Simulation summary

NiRuGeSi (Pm) | DFT-PBEsol | mean atomic volume 13.2 A^3/atom
Ga₂Mo₃Ta₃C₄ (P3m1) | DFT-PBEsol | N(E) within ~0.4 eV of EF 0.430 states/eV per atom
BiPtSb (R3), -1.5% biaxial strain in the (0001) plane, other dimensions held | DFT-PBEsol | N(E) within ~0.4 eV of EF 0.250 states/eV per atom | strain energy per atom 8.190 meV per atom | average of the two in-plane principal stresses (tension taken as positive) -3.852 GPa
WVO₅ (I4mm), at 20 GPa | r²SCAN+rVV10 | mean atomic volume 14.1 A^3/atom